DFT results

ilmenite-type zinc metasilicate (#148) / PBEsol / lowest optical-branch frequency at the BZ center (negative for an imaginary mode) 141.1 cm^-1 / ⟨ε$_{∞}$⟩ 3.852 / long-wavelength index of refraction (isotropic average) 1.963 / linear birefringence (e-ray index minus o-ray index) 0.029; vs experiment: ZnSiO3 (amorphous): refractive index = 1.65 (at 589 nm)
In$_{4}$PSb$_{3}$ (#115) / PET-OMat-S+D3(BJ) (machine-learned potential) / lowest optical-branch frequency at the BZ center (negative for an imaginary mode) 28.27 cm^-1 / κ$_{l}$,avg (300 K) 7.318 W/m-K / phonon thermal conductivity perpendicular to the c-axis at room temperature 7.868 W/m-K / c-axis phonon thermal conductivity κ$_{ph}$ at room temperature 6.217 W/m-K / direction-averaged lattice contribution to the thermal conductivity at room temperature with every element isotopically pure 7.351 W/m-K
Na$_{2}$ClBr (#166) / PBEsol / lowest optical-branch frequency at the BZ center (negative for an imaginary mode) 91.52 cm^-1 / ⟨ε$_{∞}$⟩ 2.759 / long-wavelength index of refraction (isotropic average) 1.661 / linear birefringence (e-ray index minus o-ray index) -0.006
Sn$_{2}$Co$_{3}$Ge$_{2}$ (#71) / r2SCAN / lowest optical-branch frequency at the BZ center (negative for an imaginary mode) -79.04 cm^-1
Ga$_{4}$HgSb$_{4}$Te (#160), -1% uniaxial strain along [11-20] / r2SCAN / lowest optical-branch frequency at the BZ center (negative for an imaginary mode) 20.32 cm^-1
PbGe$_{2}$Te$_{3}$ (#8) / PBEsol / lowest optical-branch frequency at the BZ center (negative for an imaginary mode) 37.61 cm^-1
RbBTiO$_{4}$ (#216) / r2SCAN / lowest optical-branch frequency at the BZ center (negative for an imaginary mode) 71.17 cm^-1 / κ$_{l}$,avg (300 K) 3.784 W/m-K / direction-averaged lattice contribution to the thermal conductivity at room temperature with every element isotopically pure 3.800 W/m-K
CuIr (#166) / MACE-MPA-0 (machine-learned potential) / lowest optical-branch frequency at the BZ center (negative for an imaginary mode) 109.6 cm^-1
VCu2 (Immm) / r2SCAN / lowest optical-branch frequency at the BZ center (negative for an imaginary mode) 130.1 cm^-1
Ir$_{2}$BaBAs (#107) / PBEsol / lowest optical-branch frequency at the BZ center (negative for an imaginary mode) 83.27 cm^-1 / phonon-limited basal-plane resistivity at room temperature 42.26 μΩ·cm / 300 K lattice-scattering resistivity along c 34.76 μΩ·cm / electron-phonon coupling strength λ 0.250 / electron MFP at room temperature 8.241 nm
WNbAl10 (P312) / PET-OMat-S (machine-learned potential) / lowest optical-branch frequency at the BZ center (negative for an imaginary mode) 134.1 cm^-1
ZrPtNi4 (F-43m), at 5 GPa / r2SCAN / lowest optical-branch frequency at the BZ center (negative for an imaginary mode) 134.1 cm^-1
CdLiKS$_{2}$ (#156) / PET-MAD-S 1.6 (machine-learned potential) / lowest optical-branch frequency at the BZ center (negative for an imaginary mode) 80.91 cm^-1
La$_{2}$LiC$_{3}$O$_{9}$F (#187) / PBEsol / lowest optical-branch frequency at the BZ center (negative for an imaginary mode) -35.80 cm^-1 / ⟨ε$_{∞}$⟩ 3.254 / long-wavelength index of refraction (isotropic average) 1.804 / linear birefringence (e-ray index minus o-ray index) -0.188
BaNaSF (#129) / r2SCAN / lowest optical-branch frequency at the BZ center (negative for an imaginary mode) 71.58 cm^-1 / ⟨ε$_{∞}$⟩ 3.445 / long-wavelength index of refraction (isotropic average) 1.856 / linear birefringence (e-ray index minus o-ray index) -0.065
Ga$_{2}$ZnMgBa (#119) / r2SCAN / lowest optical-branch frequency at the BZ center (negative for an imaginary mode) 87.14 cm^-1
4H-gallium(II) selenide / r2SCAN+D3(BJ) / lowest optical-branch frequency at the BZ center (negative for an imaginary mode) 12.44 cm^-1
AuCuK$_{2}$O$_{4}$ (#38) / PBEsol / lowest optical-branch frequency at the BZ center (negative for an imaginary mode) 85.00 cm^-1
PtNb (#51), +1.6% uniaxial strain along [001], other dimensions held / SG4 / lowest optical-branch frequency at the BZ center (negative for an imaginary mode) 92.41 cm^-1
chalcopyrite zinc tin antimonide / LDA / lowest optical-branch frequency at the BZ center (negative for an imaginary mode) 47.80 cm^-1
PbZn$_{2}$YMg (#119) / PBEsol / lowest optical-branch frequency at the BZ center (negative for an imaginary mode) 65.88 cm^-1
Li2AgAuSnS4 (I222) / PBEsol / lowest optical-branch frequency at the BZ center (negative for an imaginary mode) -44.92 cm^-1
Sn$_{2}$LiNaBr$_{6}$ (#146), on the lattice of NaLiSn2Cl6 / PET-MAD-S 1.6 (machine-learned potential) / lowest optical-branch frequency at the BZ center (negative for an imaginary mode) 44.98 cm^-1
Sc3PtRh2Ga3 (P-62m) / PBEsol / lowest optical-branch frequency at the BZ center (negative for an imaginary mode) 80.15 cm^-1
dhcp Pd (P63/mmc) / PET-MAD-S 1.6 (machine-learned potential) / lowest optical-branch frequency at the BZ center (negative for an imaginary mode) 49.64 cm^-1
AlPt$_{3}$ (#221) / HISS+SOC / lowest optical-branch frequency at the BZ center (negative for an imaginary mode) 118.4 cm^-1
Mg2Y6Ga3Si (I4mm), -2.4% biaxial strain in the (001) plane, other dimensions held / r2SCAN / lowest optical-branch frequency at the BZ center (negative for an imaginary mode) 84.20 cm^-1
CuCaO$_{2}$ (#123), -0.75% uniaxial strain along [110] / PET-MAD-S 1.6 (machine-learned potential) / lowest optical-branch frequency at the BZ center (negative for an imaginary mode) 112.6 cm^-1
InAuPt$_{2}$ (#123) / PET-OMat-S (machine-learned potential) / lowest optical-branch frequency at the BZ center (negative for an imaginary mode) 76.63 cm^-1
CaSrSe$_{6}$ (#81) / r2SCAN / lowest optical-branch frequency at the BZ center (negative for an imaginary mode) 45.72 cm^-1 / ⟨ε$_{∞}$⟩ 8.272 / long-wavelength index of refraction (isotropic average) 2.876
SnSi$_{7}$ (#160) / PBEsol / lowest optical-branch frequency at the BZ center (negative for an imaginary mode) 58.48 cm^-1 / κ$_{l}$,avg (300 K) 36.26 W/m-K / phonon thermal conductivity perpendicular to the c-axis at room temperature 47.44 W/m-K / direction-averaged lattice contribution to the thermal conductivity at room temperature with every element isotopically pure 39.47 W/m-K
InZnF$_{6}$ (#148) / PET-MAD-S 1.6 (machine-learned potential) / lowest optical-branch frequency at the BZ center (negative for an imaginary mode) 126.5 cm^-1